Within r²SCAN, Sr2(C2HO4)2(C2O4)·2H2O (P21/c) is found to have an enthalpy of formation of -1.53 eV atom⁻¹.
B4 Hf4 Sn3 (R3m) was studied in r²SCAN, where its intrinsic resistivity at 300 K equals 10.9 μΩ·cm.
Within r²SCAN, Br3 Cl2 Li3 O4 (C2) is found to have an optical dielectric constant of 3.03.
Au1 Pr1 Sb2 (P4/nmm) was studied in r²SCAN+rVV10, where its enthalpy of formation equals -0.81 eV atom⁻¹.
Within r²SCAN+rVV10, Au1 Na3 Te2 (R-3c) is found to have a volume per atom of 30.4 Å³ per atom.
Within r²SCAN, of the electrons alone, Al2 Be2 S5 (P1) is found to have a real part of the refractive index of 2.181 and a birefringence magnitude of 0.012.
Within r²SCAN, Ta4Ni4GeSi3 (Pm) is found to have a modulus of rigidity (G) of 103 GPa and an E-modulus of 269 GPa.
Be1 F4 K1 Li1 (R3) was studied in r²SCAN+rVV10 (remark: without LO-TO splitting), where its highest phonon wavenumber at q = 0 (without LO–TO splitting) equals 841 1/cm.